Formula, Space group, System, Method, Remark, Result
clean GaAs(001)-c(4×4)β, -, "reaction H2(g) → H* + H* (dissociative adsorption) at the two atoms of one dimer (bare As and bare As), the dimer is the middle one of its block, 1.28 nm² cell", r2SCAN+rVV10, -, "TS bond distance H-As, shorter of the two bonds formed in the reaction 1.63 Å; distance between H and As at the transition state, the longer of two bonds the reaction forms 1.77 Å; transition-state interatomic distance of the H–H bond broken in the reaction 1.36 Å; lower bound on the imaginary frequency of the transition state 1221 cm-1"
the reaction Al(C2H5)(Cp)* → Al(Cp)* + C2H5* on Al-terminated γ-TiAl(110), -, -, harmonic transition-state theory on rev-vdW-DF2, this method missed its lab check on barriers; the saddle has no imaginary mode on a rigid slab, "log10(k_f/s⁻¹) at 200 °C 12.2; log10(k_f/s⁻¹) at 300 °C 12.3; log10(k_f/s⁻¹) at 400 °C 12.3; log10 of the reverse rate constant in s⁻¹ at 300 °C, per site at unit coverages 11.3"
InGaZnO4, P2/m, "Sn on Ga's site next to a vacancy of Zn, Ga and Zn ordered in rows, charge 0, spin 1/2, about C1 symmetry, nucleus: In with 6 O at 2.13 to 2.22 Å, 2.22 Å from the atom with the most spin, the lower in isotropic coupling's size of 2 such", PBEsol on HSE06 geometries, this charge is never the stable one, e²Qq/h of ¹¹⁵In 186 MHz; Voronoi spin population of the atom -0.003 electrons
4H-SiC, P63mc, "interstitial Ta, net spin 1 μB at charge +2 and 0 μB at charge +1", HISS + one-dimensional multiphonon theory with HSE06 coupling, "from an extrapolated curve; other routes probably dominate; such values missed their lab check badly, and real capture can be far faster", σ_n(T = 300 K) for direct multiphonon capture of an electron at a defect of charge +2 7.4e-21 cm²
vacuum-separated HfO2 (100) slab containing 8 cation planes and constructed from the tetragonal structure (space group P42/nmc), -, "atomic oxygen chemisorbed as peroxide, 3 per side in each 37 Å² surface cell, axes of the 3.6 × 3.6 × 5.2 Å cell", r2SCAN+rVV10, "not checked against measurements; it may have no barrier to the lower form; rough, as the bare film leaves this phase; only metastable", "E_ads per O bound as peroxide (vs. bare film + O2, negative if favorable) 0.608 eV"
LiAl, Fd-3m, Al vacancy, LAK + defect scattering theory, not checked against measurements; may not be converged with the cell's size; a host atom left its site as it relaxed, specific residual resistivity (dilute limit) 197 μΩ cm per at.%
Si, Fd-3m, "Ga_Si at the (111) intrinsic stacking fault, charge state -1, relative to its bulk site", HSE06 on r2SCAN geometries (VASP), "not checked against measurements; may be wrong, to judge by measurements", relative energy of the site with local hexagonal stacking at a distance of 0.4 Å from the middle of the fault -0.039 eV; relative energy of the site with local hexagonal stacking at a distance of 2.8 Å from the middle of the fault -0.035 eV
vacuum-separated Hf0.5Zr0.5O2 (100) slab containing 6 cation planes and constructed from the antipolar orthorhombic structure (space group Pbca), -, "layered order with alternate Hf and Zr planes, 10.0 × 5.2 × 5.1 Å reference cell for indices, 2×1 in-plane repeat, no surface passivation", one-shot HSE06 on r2SCAN+rVV10 orbitals and geometries, not checked against measurements; the k-mesh can miss a band edge, ionisation energy (mean of both faces) 8.84 eV; electron affinity averaged over both surfaces 3.45 eV; theoretical VBM–CBM gap (counting any surface states) 5.39 eV